Calculated properties

Q: What does HSE12s give for Ba2PdHg3Ga4 (P-4m2, No. 115)?
A: The average volume per atom is 24.7 Å³ per atom.

Q: What does HSE06+D3 give for C6H16CoN10O8 (P-1, No. 2) ((001) plane strained biaxially by +1.2%)?
A: The longest center-to-vertex distance in the O coordination polyhedron is 1.263 Å.

Q: What does PBEsol give for tricalcium silicate (I4/mcm, No. 140)?
A: The bulk modulus B is 104 GPa.

Task: estimate the HSE06+BSE result for cotunnite hafnium dioxide (Pnma, No. 62) (ε_biax = +3% in the (001) plane, all other strains zero).
Answer: refractive index at λ = 589 nm from the Bethe–Salpeter equation 2.357
In the lab, unstrained HfO2 (phase not stated) shows a refractive index of 2.122 (at 589 nm).

Q: What does HISS give for ZrPdSi (Pnma, No. 62) (ε_biax = +4.5% in the (001) plane, all other strains zero)?
A: The energy difference ΔE with respect to the unstrained lattice is 74.82 meV atom⁻¹ and the average in-plane stress (tensile positive) is 14.59 GPa.

Q: What does PBEsol give for Eu3ScPt4 (P4/mmm, No. 123)?
A: The E_f is -0.97 eV/atom.

Task: estimate the SevenNet-0 (machine-learned potential) result for Ge4STe3 (R3m).
Answer: bulk modulus B 22 GPa

Q: What does HSE06 give for Ag2CdGeS3Te (Pm, No. 6)?
A: The calculated electronic band gap is 1.08 eV.

Task: estimate the r2SCAN result for tetrarooseveltite (bismuth(III) arsenate).
Answer: hole effective mass (harmonic mean over directions) 1.071 m0

Task: estimate the PBEsol result for Mg2Sc6O (Fm-3m).
Answer: average volume per atom 20.2 Å³ per atom

Q: What does r2SCAN give for Cr3Ni (Pm-3n, No. 223) ((001) plane strained biaxially by -1%)?
A: The ρ is 8.214 g/cc, the nearest-neighbor distance averaged over all atoms is 2.269 Å, the shortest Ni–X distance (X in the first shell) is 2.465 Å, the longest center-to-vertex distance in the Ni coordination polyhedron is 2.491 Å and the strain perpendicular to the (001) plane is 0.671 %.

Q: What does HSE06 give for Fe2Co5Ni (I4/mmm, No. 139) (ε = -3% along [001], all other strain components zero) (remark: doubtful: the cells may be in different spin or electronic states, so their differences needn't come from the stated change)?
A: The net spin moment is 1.98 μB/atom.

Q: What does LDA give for SiGa (I-4m2, No. 119) (remark: doubtful)?
A: The mean Fermi velocity ⟨v_F⟩ is 12.03 10⁵ m/s.

Q: What does PET-MAD-S 1.6 (machine-learned potential) give for RbKNaAs (P6_3mc, No. 186)?
A: The shear modulus (VRH average) is 10.42 GPa, the Hill-averaged Young's modulus is 25.29 GPa, the elastic tensor component C11 is 32.40 GPa, the elastic tensor component C12 is 8.33 GPa, the elastic tensor component C13 is 8.25 GPa and the elastic tensor component C33 is 20.76 GPa.

Q: What does PBEsol give for LiNbPt2 (P4/mmm, No. 123)?
A: The E_f is -0.63 eV/atom.

Task: estimate the r2SCAN result for CrPd3As2 (Ibam, No. 72).
Answer: net spin moment 0.38 μB/atom